Calculated properties

DFT-r2SCAN run on Rb3HgClF4 (P4/mmm, #123) finished: volume = 24.0 Å³ per atom
DFT-r2SCAN run on Li7NiN2 (R-3m, #166) finished: net magnetic moment = 0.00 μB per atom
DFT-PBE run on BaTeO2F2 (P3_121, #152) finished: net magnetic moment = 0.00 μB per atom
DFT-r2SCAN run on BaPbHgF6 (Imm2, #44) finished: volume = 17.0 Å³ per atom
DFT-HSE06 run on KInS2 (I-42d, #122) finished: computed band gap = 2.91 eV
r2SCAN+U run on Cr3V3O10 (P-1, #2) finished: net magnetic moment = 0.00 μB per atom
r2SCAN+U run on Tl2MnO4 (Fd-3m) finished: formation energy = -1.16 eV per atom
r2SCAN+rVV10 run on Ba3SbBr3 (Pm-3m) finished: formation energy = -2.07 eV per atom
r2SCAN+U run on MnRuO4 (P2/c) finished: largest atomic moment = 2.90 μB, magnetisation = 0.20 T, size of the spin polarisation at Fermi level = 95 %
r2SCAN+rVV10 run on CaAgUCl6 (P-3, #147) finished: largest atomic moment = 2.75 μB, magnetisation = 0.17 T
DFT-r2SCAN run on CsRbPt (Pnma, #62) finished: density = 6.03 g/cm³, energy above competing phases = 70 meV/atom, cohesive energy = 2.45 eV/atom
DFT-r2SCAN run on CuS2 (Pnma, #62) finished: density = 3.74 g/cm³, energy above competing phases = 84 meV/atom, cohesive energy = 3.37 eV/atom, states at Fermi level = 0.43 per eV per atom [experiment: CuS2 (pyrite type, Pa-3): density 4.24 g/cm³]
DFT-r2SCAN run on orthoferrite SmFeO3 (Pnma) (remark: 4f moments left out) finished: largest atomic moment = 3.80 μB, magnetisation = 0.00 T, lead of parallel spins over the best other order = -291 meV per magnetic atom [experiment: saturation magnetisation 0.0084 T (orthoferrite, weak net moment)]
r2SCAN+rVV10 run on NbO2I (Ama2, #40) finished: density = 5.41 g/cm³, energy above competing phases = -20 meV/atom, cohesive energy = 5.71 eV/atom
DFT-r2SCAN run on Gd3Ni3Bi4 (I-43d, #220) finished: density = 10.74 g/cm³, energy above competing phases = 51 meV/atom, cohesive energy = 4.12 eV/atom, states at Fermi level = 0.66 per eV per atom
an optimally tuned hybrid (PBE-based) run on scheelite-type PbWO4 (I41/a) finished: tuned share of exact exchange at short range = 22.6 %, spread of the Wannier function that it's tuned on = 1.17 Å²
DFT-PBE run on Ti2B2C (P6_3/mmc, #194) finished: net magnetic moment = 0.00 μB per atom
DFT-r2SCAN run on Sc3Os3Cu2Be (Imm2, #44) finished: density = 10.17 g/cm³, energy above competing phases = -9 meV/atom, cohesive energy = 5.72 eV/atom, states at Fermi level = 0.61 per eV per atom
DFT-r2SCAN run on LuPtC2 (Amm2, #38) finished: net magnetic moment = 0.00 μB per atom
DFT-PBE run on BaFe2O3Se (P-31m, #162) finished: formation energy = -1.53 eV per atom
DFT-PBE run on Te (F222, #22) finished: density = 6.39 g/cm³, energy above competing phases = 59 meV/atom, cohesive energy = 2.36 eV/atom, states at Fermi level = 0.48 per eV per atom [experiment: Te (P3121): cohesive energy 196.73 kJ/mol (enthalpy of atomization at 298 K); Te (amorphous): density 6 g/cm³ (293 K)]
DFT-r2SCAN run on ThPt2Si2 (P4/nmm, #129) finished: shear modulus = 72 GPa, Young's modulus = 192 GPa
r2SCAN+rVV10 run on CaAlTeI2 (P3m1), no spin finished: computed band gap = 1.59 eV
DFT-r2SCAN run on Hf6Ta4Co7 (I4/mmm, #139) finished: largest atomic moment = 1.51 μB, magnetisation = 0.00 T, size of the spin polarisation at Fermi level = 0.0 %, lead of parallel spins over the best other order = -1 meV per magnetic atom